First-principles data

Pb<sub>2</sub>TiSnO<sub>6</sub> (Amm2, No. 38), neutral missing O atom (next to 2 Ti), 30-atom cell, from the pure elements | PBE | formation energy E<sub>f</sub> 4.49 eV
C54 TiGe<sub>2</sub>(0 1 0) slab (Fddd, No. 70), 10.7 Å film | PBEsol | DOS near E<sub>F</sub> (about ±0.2 eV) 0.522 states/eV per atom
TiSi (Cmmm), (010) surface, 6.2 Å film | PBE | work function φ 3.58 eV
Hf4ZrN5 (Immm) | PW91 | DOS near E<sub>F</sub> (about ±0.4 eV) 0.300 states/eV per atom
CrGaO<sub>3</sub> (R3c, No. 161), neutral Ga antisite on the Cr site, 40-atom cell | HSE06 | theoretical widest DOS gap near the Fermi level E<sub>F</sub> 4.397 eV | theoretical HOMO-LUMO gap 4.397 eV | net magnetic moment of the simulation cell (spin only) 21 Bohr magnetons | highest spin magnetic moment among all atomic sites 2.900 Bohr magnetons
In<sub>2</sub>Ga<sub>2</sub>PAs<sub>3</sub>(11-20) slab (R3m, No. 160), 10.2 Å film | r²SCAN | theoretical E<sub>g</sub>^dir 1.342 eV
rhombohedral Cs2PtCl3I3 (11-20) surface (R3m, No. 160), film 12.1 angstroms in thickness | PBE | E<sub>surf</sub> 0.06 J m-2
C (R-3m, No. 166) | rev-vdW-DF2 | a-axis length 2.465 Å | c 20.48 Å | ρ 2.220 g/cm³ | avg. NN distance r<sub>NN</sub> 1.423 Å | mean layer spacing 3.414 Å; vs expt.: C (phase not stated): density 3.5 g/cm³ (293 K, higher of two allotrope values)